Computed values

With scalar-relativistic r2SCAN, we obtain for a two-atom system of uncharged He and Ca in free space (lowest electronic state found, spin-unrestricted) a number of excess majority-spin electrons at a distance of 0.25 Å of 2, a number of excess majority-spin electrons at a distance of 0.3 Å of 2, a number of excess majority-spin electrons at a distance of 0.35 Å of 2, a number of excess majority-spin electrons at a distance of 0.4 Å of 2, a number of excess majority-spin electrons at a distance of 0.45 Å of 2 and a number of excess majority-spin electrons at a distance of 0.5 Å of 2.

Calculations on a two-atom system of uncharged Be and V in free space (lowest electronic state found, spin-unrestricted) with scalar-relativistic r2SCAN yield a number of excess majority-spin electrons at a distance of 0.07 Å of 3, a number of excess majority-spin electrons at a distance of 0.1 Å of 3, a number of excess majority-spin electrons at a distance of 0.125 Å of 3, a number of excess majority-spin electrons at a distance of 0.15 Å of 3, a number of excess majority-spin electrons at a distance of 0.25 Å of 1 and a number of excess majority-spin electrons at a distance of 0.3 Å of 1.

Calculations on an isolated pair of neutral Rb and Pb atoms (lowest electronic state found, spin-unrestricted) with scalar-relativistic Hartree-Fock (remark: unlike r2SCAN's) yield a number of excess majority-spin electrons at a distance of 0.35 Å of 3, a number of excess majority-spin electrons at a distance of 0.6 Å of 3 and a number of excess majority-spin electrons at a distance of 2.2 Å of 3.

With scalar-relativistic Hartree-Fock, we obtain for a two-atom system of uncharged O and W in free space (lowest electronic state found, spin-unrestricted) (remark: unlike r2SCAN's) a number of excess majority-spin electrons at a distance of 1.5 Å of 2.

With scalar-relativistic PBE0, we obtain for a two-atom system of uncharged Cl and Mo in free space (lowest electronic state found, spin-unrestricted) (remark: unlike r2SCAN's) a number of excess majority-spin electrons at a distance of 0.4 Å of 1, a number of excess majority-spin electrons at a distance of 0.45 Å of 1 and a number of excess majority-spin electrons at a distance of 1.4 Å of 3.

With scalar-relativistic r2SCAN, we obtain for an isolated pair of neutral Re and Pt atoms (lowest electronic state found, spin-unrestricted) a number of excess majority-spin electrons at a distance of 0.45 Å of 1, a number of excess majority-spin electrons at a distance of 0.5 Å of 3, a number of excess majority-spin electrons at a distance of 0.6 Å of 3, a number of excess majority-spin electrons at a distance of 0.7 Å of 5, a number of excess majority-spin electrons at a distance of 0.8 Å of 5 and a number of excess majority-spin electrons at a distance of 0.9 Å of 5.

With scalar-relativistic MP2, we obtain for an isolated pair of neutral Sr atoms (lowest electronic state found, spin-unrestricted) (remark: unlike r2SCAN's) a number of excess majority-spin electrons at a distance of 3 Å of 2.

With scalar-relativistic r2SCAN, we obtain for a two-atom system of uncharged Mg and Lu in free space (lowest electronic state found, spin-unrestricted) (remark: spin-contaminated, so the true ground state's may differ) a number of excess majority-spin electrons at a distance of 2 Å of 1, a number of excess majority-spin electrons at a distance of 2.2 Å of 1, a number of excess majority-spin electrons at a distance of 2.6 Å of 1 and a number of excess majority-spin electrons at a distance of 2.8 Å of 1.

With scalar-relativistic r2SCAN, we obtain for a two-atom system of uncharged Na and Ag in free space (lowest electronic state found, spin-unrestricted) a number of excess majority-spin electrons at a distance of 2.2 Å of 0.00.

With scalar-relativistic r2SCAN, we obtain for a two-atom system of uncharged Na and Se in free space (lowest electronic state found, spin-unrestricted) a number of excess majority-spin electrons at a distance of 1.1 Å of 1, a number of excess majority-spin electrons at a distance of 1.2 Å of 1, a number of excess majority-spin electrons at a distance of 1.3 Å of 1, a number of excess majority-spin electrons at a distance of 1.4 Å of 1, a number of excess majority-spin electrons at a distance of 1.5 Å of 1 and a number of excess majority-spin electrons at a distance of 1.6 Å of 1.

Calculations on a two-atom system of uncharged Zn and Bi in free space (lowest electronic state found, spin-unrestricted) with scalar-relativistic r2SCAN yield a number of excess majority-spin electrons at a distance of 0.35 Å of 3, a number of excess majority-spin electrons at a distance of 0.45 Å of 1, a number of excess majority-spin electrons at a distance of 0.5 Å of 1, a number of excess majority-spin electrons at a distance of 0.6 Å of 1, a number of excess majority-spin electrons at a distance of 0.7 Å of 1 and a number of excess majority-spin electrons at a distance of 0.8 Å of 1.

With scalar-relativistic ωB97M-V, we obtain for a two-atom system of uncharged Cu and Hf in free space (lowest electronic state found, spin-unrestricted) (remark: unlike r2SCAN's) a number of excess majority-spin electrons at a distance of 0.4 Å of 1.

Calculations on a two-atom system of uncharged Mo and In in free space (lowest electronic state found, spin-unrestricted) with scalar-relativistic r2SCAN (remark: spin-contaminated, so the true ground state's may differ) yield a number of excess majority-spin electrons at a distance of 2.2 Å of 5 and a number of excess majority-spin electrons at a distance of 2.4 Å of 5.

With scalar-relativistic LDA, we obtain for a two-atom system of uncharged Mg and Sc in free space (lowest electronic state found, spin-unrestricted) (remark: unlike r2SCAN's) a number of excess majority-spin electrons at a distance of 0.9 Å of 1, a number of excess majority-spin electrons at a distance of 1.5 Å of 1, a number of excess majority-spin electrons at a distance of 1.6 Å of 1, a number of excess majority-spin electrons at a distance of 1.8 Å of 3 and a number of excess majority-spin electrons at a distance of 2 Å of 3.

With scalar-relativistic r2SCAN, we obtain for a two-atom system of uncharged Cl and Rh in free space (lowest electronic state found, spin-unrestricted) a number of excess majority-spin electrons at a distance of 1.2 Å of 2, a number of excess majority-spin electrons at a distance of 1.3 Å of 2, a number of excess majority-spin electrons at a distance of 1.4 Å of 2, a number of excess majority-spin electrons at a distance of 1.5 Å of 2, a number of excess majority-spin electrons at a distance of 1.6 Å of 2 and a number of excess majority-spin electrons at a distance of 1.8 Å of 2.

With scalar-relativistic Hartree-Fock, we obtain for an isolated pair of neutral Hg and Pb atoms (lowest electronic state found, spin-unrestricted) (remark: unlike r2SCAN's) a number of excess majority-spin electrons at a distance of 0.6 Å of 4.

With scalar-relativistic r2SCAN, we obtain for a two-atom system of uncharged Na and Cs in free space (lowest electronic state found, spin-unrestricted) a number of excess majority-spin electrons at a distance of 1.2 Å of 0.00, a number of excess majority-spin electrons at a distance of 1.3 Å of 0.00, a number of excess majority-spin electrons at a distance of 1.4 Å of 0.00, a number of excess majority-spin electrons at a distance of 1.5 Å of 0.00, a number of excess majority-spin electrons at a distance of 1.6 Å of 0.00 and a number of excess majority-spin electrons at a distance of 1.8 Å of 0.00.

With scalar-relativistic r2SCAN, we obtain for a two-atom system of uncharged Cs and W in free space (lowest electronic state found, spin-unrestricted) a number of excess majority-spin electrons at a distance of 0.4 Å of 1, a number of excess majority-spin electrons at a distance of 0.45 Å of 1, a number of excess majority-spin electrons at a distance of 0.5 Å of 1, a number of excess majority-spin electrons at a distance of 0.6 Å of 1, a number of excess majority-spin electrons at a distance of 0.7 Å of 3 and a number of excess majority-spin electrons at a distance of 0.8 Å of 1.

Calculations on a two-atom system of uncharged P and Sr in free space (lowest electronic state found, spin-unrestricted) with scalar-relativistic Hartree-Fock (remark: unlike r2SCAN's) yield a number of excess majority-spin electrons at a distance of 0.6 Å of 3 and a number of excess majority-spin electrons at a distance of 0.9 Å of 3.

With scalar-relativistic r2SCAN, we obtain for a two-atom system of uncharged V and Zr in free space (lowest electronic state found, spin-unrestricted) a number of excess majority-spin electrons at a distance of 0.25 Å of 1, a number of excess majority-spin electrons at a distance of 0.3 Å of 3, a number of excess majority-spin electrons at a distance of 0.35 Å of 5, a number of excess majority-spin electrons at a distance of 0.4 Å of 5, a number of excess majority-spin electrons at a distance of 0.45 Å of 1 and a number of excess majority-spin electrons at a distance of 0.5 Å of 1.

Calculations on an isolated pair of neutral Ca and Sn atoms (lowest electronic state found, spin-unrestricted) with scalar-relativistic r2SCAN (remark: spin-contaminated, so the true ground state's may differ) yield a number of excess majority-spin electrons at a distance of 0.25 Å of 0.00, a number of excess majority-spin electrons at a distance of 2.4 Å of 2 and a number of excess majority-spin electrons at a distance of 2.6 Å of 2.

Calculations on a two-atom system of uncharged Br and Hf in free space (lowest electronic state found, spin-unrestricted) with scalar-relativistic r2SCAN yield a number of excess majority-spin electrons at a distance of 1.4 Å of 1, a number of excess majority-spin electrons at a distance of 1.5 Å of 1, a number of excess majority-spin electrons at a distance of 1.6 Å of 1, a number of excess majority-spin electrons at a distance of 1.8 Å of 1, a number of excess majority-spin electrons at a distance of 2 Å of 1 and a number of excess majority-spin electrons at a distance of 2.2 Å of 1.

Calculations on a two-atom system of uncharged Li and Pd in free space (lowest electronic state found, spin-unrestricted) with scalar-relativistic r2SCAN yield a number of excess majority-spin electrons at a distance of 0.8 Å of 1, a number of excess majority-spin electrons at a distance of 0.9 Å of 1, a number of excess majority-spin electrons at a distance of 1 Å of 1, a number of excess majority-spin electrons at a distance of 1.1 Å of 1, a number of excess majority-spin electrons at a distance of 1.2 Å of 1 and a number of excess majority-spin electrons at a distance of 1.3 Å of 1.

Calculations on a two-atom system of uncharged Na and Bi in free space (lowest electronic state found, spin-unrestricted) with scalar-relativistic ωB97M-V (remark: unlike r2SCAN's) yield a number of excess majority-spin electrons at a distance of 1.6 Å of 0.00.